Computed values

Hf2SnS4Se2 (space group #164), +3.6% shear, axes [0001] and [1-100] | HSE06+D3 (remark: without LO-TO splitting) | top optical phonon 328 cm⁻¹
InNiCu2Sn8 (space group #139) | PBEsol (remark: without LO-TO splitting) | top optical phonon 160 cm⁻¹
HfZrPt2S8 (space group C2/m) | BEEF-vdW (remark: doubtful: it relaxed to a cell whose proportions differ from the given one's by over 8%) | mean electron mass 0.63 electron masses
YAuIn (space group #189) | PBEsol | lowest optical phonon at the zone centre (negative if imaginary) 68.38 cm⁻¹
ReAlSn (space group #129) | r2SCAN | lowest optical phonon at the zone centre (negative if imaginary) 104.7 cm⁻¹
Ba4N2FI (space group #166) | r2SCAN+SOC | hole mass (harmonic mean over directions) 2.455 m_e
Ge3S4Te2 (space group #164), lattice fixed to that of Hf3S4Te2 | r2SCAN+rVV10 (remark: without LO-TO splitting) | top optical phonon 332 cm⁻¹
MgSn3O4 (space group #38) | r2SCAN+rVV10 | lowest optical phonon at the zone centre (negative if imaginary) 84.80 cm⁻¹
Ag5Sn (space group R32) | PBEsol | energy of formation -0.04 eV per atom
MgBeCd4Se2Te4 (space group #5) | PBEsol (remark: doubtful) | mean electronic relative permittivity 7.898 | long-wavelength refractive index (mean over directions) 2.810
In2Ga2AsSb3 (space group #25), biaxial ε_∥ = -2%, (100) plane | r2SCAN | lattice constant a 4.463 Å | lattice constant b 4.328 Å | lattice constant c 12.26 Å | density 5.678 g/cm³ | mean distance to the nearest neighbour 2.634 Å | shortest distance from Ga to its first shell of neighbours 2.552 Å
D019 Mn3Ge, biaxial ε_∥ = +0.8%, (0001) plane | LDA (VWN) | net moment 2.10 μB per atom [lab value: unstrained Mn3Ge (D0_22, I4/mmm): saturation moment per atom = 0.23 μB (298 K, composition Mn3.4Ge)]
Ca2PdSn (space group P4/mmm) | PET-OMAD-S (machine-learned potential) | elastic constant C44 32.40 GPa | Poisson's ratio (Hill average) 0.275 | longitudinal speed of sound in a polycrystal 3.886 km/s | transverse speed of sound in a polycrystal 2.165 km/s | elastic Debye temperature 249.7 K
In3Al2P3As2 (space group Imm2), +2% biaxial strain in the (001) plane | r2SCAN | lowest optical phonon at the zone centre (negative if imaginary) 50.63 cm⁻¹
Pt3Zn (space group #139) | r2SCAN | energy of formation -0.30 eV per atom
Ti8CN (space group #225) | HSE06 (remark: without LO-TO splitting) | top optical phonon 614 cm⁻¹